Simulation summary

1. amorphous In-Ga-Zn oxide (In:Ga:Zn = 10:1:1), O atom (neighbours In at 2.02 Å (which has 5 O), In at 2.08 Å (5 O), In at 2.12 Å (6 O)), defect-free, quenched sample 7: r2SCAN ΔSCF (remark: not checked against measurements; a learned potential made the glass) O 1s core-level shift (CLS) from the mean O binding energy in the pristine film -0.60 eV
2. second intermediate in the aqueous cleavage of the Si-N bond of SiF₃-NHSiF₃ (a cluster model of silicon nitride) by acid hydrolysis with H₃O⁺, 3 further explicit waters, etchant at 1 mol/L, associative path; at this point: adduct: B3LYP-D4/C-PCM r(Si–N_leaving) 1.733 angstrom, silicon–oxygen distance in the new bond 1.684 angstrom, angle subtended at the central atom by the added group and the leaving group 123 deg
3. O interstitial near the amorphous ZrO₂/amorphous Al₂O₃ interface, on the amorphous ZrO₂ side of interface 2 at 4.4 Å, 2 O + 1 Zr neighbours in the +2 state and 3 Zr in the -2 state: r²SCAN (remark: one site in one model; the glass itself may hold the carrier; the same calculation in HSE06 missed its lab check) (+1/0) charge transition level above the VBM of amorphous ZrO₂ 0.48 eV
4. nitrided SiO₂ on the 4H-SiC{0001} faces, O atom (bonded to 3 Si at 1.72 to 1.83 Å; 4.4 Å from the defect's centre; 3.5 Å into the amorphous SiO2 from the interface at the C face (000-1) of 4H-SiC) at an O vacancy (charge +2; 4.3 Å into the amorphous SiO2 from the interface at the C face (000-1) of 4H-SiC) in a stack: HSE06 ΔSCF (remark: atoms' shifts narrowly missed their lab check; one small model of the interface; atoms move off their sites) O 1s core-level shift relative to the same atom in the defect-free structure 3.42 eV
5. Al₃Ir (space group P6₃/mmc), free-standing (112̄0) slab, 1.49 nm thick,, number of atomic layers N = 7: r²SCAN density of states at the Fermi level 0.147 states/(eV atom)
6. monoclinic HfO2 (space group P21/c), Ca on Hf's site next to Si on Hf's site, charge -1, spin 1/2, about C1 symmetry, nucleus: Ca with 7 O at 2.19 to 2.78 Å, part of the defect, 2.78 Å from the atom with the most spin: DD-PBE0 on HSE06 geometries (remark: this charge is never the stable one) calcium-43 NQCC -6.02 MHz, spin-up minus spin-down electron count in the atom's Voronoi cell 0.003 electrons
7. OsAl (space group Pm-3m), free-standing 1.06 nm thick (110) film, 5 atomic layers, 300 K, current along [1-10]: RPBE on rescaled r2SCAN geometries (remark: not checked against measurements) ballistic Landauer conductance per unit width at μ − EF = -0.2 eV 12.8 G₀/nm, ballistic Landauer conductance per unit width at μ − EF = -0.1 eV 13.1 G₀/nm, ballistic Landauer conductance per unit width at μ − EF = +0.1 eV 11.5 G₀/nm, ballistic Landauer conductance per unit width at μ − EF = +0.2 eV 11.0 G₀/nm
8. diamond cubic silicon, Sb_Si-Sb_Si complex, M_tot = 0 μ_B at q = +2, M_tot = 1 μ_B at q = +1: r²SCAN (remark: the pair isn't bound at some charges; depends on the cell's size; from an extrapolated curve; such barriers missed their lab check, and real ones can be far lower) classical barrier to hole trapping by the defect in charge state +1, from configuration-coordinate curves 2.03 eV
9. substitutional La on the Ti site in amorphous Ti₃₅Al₁₅N₅₀, unweighted average over sites: PBEsol on r2SCAN geometries (remark: not checked against measurements; a learned potential made the glass; only 1 site gave a value; sites were chosen for an easy hop of the host's atom) binding energy with an adjacent titanium vacancy, positive when binding is favorable 1.93 eV, vacancy-mediated migration barrier into an adjacent Ti vacancy 0.18 eV
10. anatase-phase TiO₂ in which 2 Y and 1 Mo replace Ti atoms in a cell of 16 formula units, space group P1, fully optimized lattice, most stable atomic arrangement found, axes referred to ideal anatase with a ≤ b: r2SCAN+rVV10 (remark: not checked against measurements; the cell is polar, so this may be a frozen ferroelectric's response; includes local shifts around the defects) ionic polarization P_ion (nominal charges) 7.7 μC/cm2
11. MgZnO2 (Pmc21) with F on 1.56% of the O sites (6.6×10²⁰ cm⁻³), ordered alloy, periodic array of neutral dopants, site beside 2 Mg and 2 Zn, at the undoped r2SCAN lattice, site symmetry m, no spin-orbit coupling: TASK on r2SCAN geometries (remark: the same calculation in HSE06 missed its lab check; another form is close in energy, and other methods may prefer it) computed ΔEg on doping (host-like band edges) -0.093 eV
12. clean Ru(0001) surface, band of the bend of CH bonded to two C and Ru (mixed with the skeletal bend at Ru bonded to 10 C; skeletal bend at CH bonded to two C and two Ru; the 6th highest in wavenumber of 6 such; one mode per cell) at the reacting site after the step RuCp2 → C10H9Ru* + H* (RuCp2 dissociates at a C-H bond of a ring), lateral cell size 1.0 nm²: GGA-PBEsol (remark: not checked against measurements; the product may have lower forms) IR intensity per cell with the field normal to the surface 0.1 km/mol
13. amorphous Ga-Zn oxide (Ga:Zn = 1:5), O atom (bonded to 1 Ga and 3 Zn; 3.80 Å from the defect) at an O vacancy (charge +2; the missing O was bonded to 1 Ga and 2 Zn; nearest metals Zn at 2.2 Å, Zn at 2.3 Å, Ga at 2.7 Å, Ga at 3.1 Å and Zn at 3.3 Å): HSE06 on r2SCAN geometries (remark: such values missed their lab check; a learned potential made the glass; includes a lasting rearrangement of the glass) ¹⁷O quadrupole coupling C_Q (eQV_zz/h) 2.60 MHz
14. wurtzite gallium(III) nitride (space group P6₃mc), Mn_Ga-Sn_Ga complex, charge +1, spin 2, about C1 symmetry, nucleus: Ga with 4 N at 1.94 to 1.95 Å, 3.11 Å from the atom with the most spin: HSE (remark: the isotropic part lacks core polarization) isotropic hf interaction constant a of ⁶⁹Ga 14.4 MHz, anisotropic part (A∥ − a_iso)/2 of the ⁶⁹Ga hyperfine interaction 0.95 MHz
15. beta-silicon nitride, Al_Si-C_Si complex, spin-polarized, total moment 1 μB at charge state 0 and 0 μB at charge state -1, not the lowest-energy structure but a metastable one at charge state -1: HISS (remark: such barriers missed their lab check, and real ones can be far lower) hole capture barrier from Marcus theory (initial charge state -1) 0.35 eV
16. [Sn(C₆H₄O₂)₂]2- (solvent: water), distorted seesaw, singlet, ligand bound by 4 phenolic O; ligand, in any protonation state: catecholate: B3LYP-D4/C-PCM with no outer waters largest harmonic vibrational wave number ν̃ 3184 cm^-1
17. anatase TiO₂ (I41/amd) doped with Ge on 3.12% of the Ti sites (9.1×10²⁰ cm⁻³), periodically doped with neutral impurities, r2SCAN cell parameters from before doping, excluding SOC: TASK on r2SCAN geometries (remark: not checked against measurements) scattering potential of the dopant for conduction electrons (product of cell volume and r.m.s. matrix element, wave vector change 0.66 Å⁻¹, 0.12 eV from the band edge) 46 eV Å³
18. amorphous 3:1:1 indium-gallium-zinc oxide, O atom (bonded to 3 In; 3.59 Å from the defect) at an O vacancy holding one H (charge +1; as H on metal; the missing O was bonded to 2 In, 1 Ga and 1 Zn; nearest metals Ga at 1.8 Å, Zn at 2.3 Å, In at 2.6 Å, In at 2.9 Å and In at 3.1 Å): HSE06 on r2SCAN geometries (remark: such values missed their lab check; a learned potential made the glass) ¹⁷O quadrupole coupling C_Q (eQV_zz/h) 4.50 MHz
19. amorphous 2:1:3 indium-gallium-zinc oxide, O atom (bonded to 2 In and 1 Zn; 3.75 Å from the defect) at an O vacancy holding two H (charge +2; as one H on metal and a hydroxyl; the missing O was bonded to 4 In; nearest metals In at 2.2 Å, In at 2.2 Å, In at 2.5 Å, Zn at 3.0 Å and In at 3.1 Å): r²SCAN (remark: such values missed their lab check; a learned potential made the glass; includes a lasting rearrangement of the glass) ¹⁷O quadrupole coupling C_Q (eQV_zz/h) -3.72 MHz, EFG tensor asymmetry 0.76
20. amorphous oxide of Ga and Zn in the atomic ratio 1:2, O atom (bonded to 1 Ga and 2 Zn at 1.80 to 1.91 Å), pristine structure from quench run 5: HSE06 on r2SCAN geometries (remark: such values missed their lab check; a learned potential made the glass; the sign means little, as η is near 1) ¹⁷O quadrupole coupling C_Q (eQV_zz/h) 5.46 MHz
21. amorphous 2:1:1 indium-gallium-zinc oxide, O atom (bonded to 3 In and 1 Zn; 3.39 Å from the defect) at an O vacancy holding two H (charge 0; as two H on metals; the missing O was bonded to 1 In, 2 Ga and 1 Zn; nearest metals Ga at 1.7 Å, Zn at 1.8 Å, In at 2.2 Å, Ga at 3.1 Å and In at 3.7 Å): r²SCAN (remark: such values missed their lab check; a learned potential made the glass) ¹⁷O quadrupole coupling C_Q (eQV_zz/h) 2.54 MHz, EFG tensor asymmetry 0.25
22. Ni(iPr-DAD)2/Al(CH₃)₃ thermal ALD of Ni₂Al₃ on Al-terminated Ni₂Al₃(101̄1), doses: 10 Pa for 2 s then 100 Pa for 10 s, with 5 s purges, iPr-dad: 1,4-diisopropyl-1,4-diazabutadiene: a mean-field microkinetic model on RPBE//rev-vdW-DF2 (worse than guessing on published processes) (remark: this model missed its lab check; the precursor already loosens a ligand as it lands; the model has no sink for the precursor's carbon, so any that stays limits growth; saturation is unsure, as dense layers rebuild the surface; no growth of Ni2Al3, with solid C favoured; that may be false, as this functional puts deposition too far uphill; the co-reactant alone keeps depositing its own metal) net number of Al atoms deposited per unit area per cycle at 300 °C 0.36 atoms/nm², net number of Ni atoms deposited per unit area per cycle at 300 °C 0.00 atoms/nm²
23. trimolybdenum silicide (Mo₃Si) (space group Pm3̄n), Ar bound to the Si vacancy, nearest neighbors of Ar: 12 Mo: r²SCAN lowest of the three local vibrational mode energies of Ar (host atoms fixed) 11 meV, energy quantum of the second-highest of the three localised argon vibrations with the host held fixed 15 meV, ħω_max of the three Ar modes (fixed host) 15 meV
24. AlN(101̄0) slab with a single H adsorbed on every top-layer N and a single NH₂ on every top-layer Al, band of the wag of NH2 bonded to Al (mixed with the rock of NH2 bonded to Al; the higher in wavenumber of 2 such; 3 modes per cell) at the reacting site after the step N-H* + MoO2Cl2 → N-MoO2Cl* + HCl, lateral cell size 0.9 nm²: GGA-PBEsol (remark: not checked against measurements; the product may have lower forms; rough, from few k-points) in-plane infrared intensity Ix + Iy per cell 1200 km/mol
25. Ru(acac)2(CO)2 adsorbed on Al-terminated RuAl(100) precovered with 22.3 Ru per nm², 1.61 nm² cell, acac: acetylacetonate: RPBE//rev-vdW-DF2 (remark: the same calculation in rev-vdW-DF2 missed its lab check on clean surfaces; the program warned about an electronic state; the search may have missed a lower arrangement of the layer) energy of adsorption (negative = exothermic) -1.71 eV
26. clean ZnS(110) in the B3 (zinc-blende) structure, etch step CH3Cl(g) → CH3 (on 1 S) + Cl (on 1 Zn) (CH3Cl breaking its C-Cl bond), lateral cell area of 1.22 nm²: ωB97M-V//r2SCAN+rVV10 (remark: not checked against measurements) adsorption energy of the reactant in the initial state, negative when bound -0.58 eV, product energy with respect to the separated reactants -0.56 eV
27. the reaction Ni(tmeda)Cl* + AlH(CH3)2Cl* → NiH(tmeda)Cl* + Al(CH3)2Cl* on Al-terminated NiAl(100), tmeda: tetramethylethylenediamine: harmonic transition-state theory on r2SCAN+rVV10//rev-vdW-DF2 (remark: the same calculation in rev-vdW-DF2 missed its lab check on barriers; the barrier may be far too high, as the path may not begin at the reactant's lowest pose; no saddle, as the path falls straight to the products) log10 of the reverse rate constant in s⁻¹ at 300 °C, per site at unit coverages 6.8
28. rutile germanium oxide (space group P4₂/mnm), Tc_Ge, charge +2, spin 1/2, about D2h symmetry, nucleus: Tc with 6 O at 1.88 Å, part of the defect and with the most spin: HSE (remark: not checked against measurements; the sign means little, as η is near 1) ⁹⁹Tc quadrupole coupling χ = eQV_zz/h -37.9 MHz, asymmetry parameter of the electric-field-gradient (EFG) tensor 0.92
29. reaction Cu(P(CH3)3)(acac)(g) + 7 AlH(CH3)2(g) → CuAl2(s) + Al(acac)(CH3)2(g) + 4 Al(CH3)3(g) + P(CH3)3(g) + 7/2 H2(g), acac: acetylacetonate: CCSD(T) with measured sublimation enthalpies and rev-vdW-DF2's formation energy of the solid enthalpy of reaction at 298 K -5.67 eV
30. bixbyite indium sesquioxide (space group Ia3̄), vanadium substituting for indium, charge +1, spin 1/2, on the In site with 6 O at a mean 2.19 Å, about C2 symmetry, nucleus: V with 6 O at 1.88 to 2.19 Å, part of the defect and with the most spin: HSE (remark: transition-metal guests' couplings missed their lab check; the orbital term is left out, and may be large) isotropic ⁵¹V hyperfine coupling constant -127 MHz, vanadium-51 axial hyperfine parameter b (with A∥ = a + 2b) -108 MHz
31. reaction Rh(EtCp)(chd)* → Rh(cyclo[CH2CHCHCHCHCH])(EtCp)* + H* on Rh(100), chd: 1,3-cyclohexadiene: r2SCAN+rVV10//rev-vdW-DF2 (remark: this method puts whole depositions too far uphill; an adsorbate's ring lies on the surface, and has nearly left its metal) ΔrE for separately adsorbed species -3.91 eV
32. a single Bi adatom on bare InAs(110): rev-vdW-DF2 (remark: the same calculation in r2SCAN+rVV10 missed its lab check on barriers) adatom migration barrier for hopping in the second most favorable direction 1.070 eV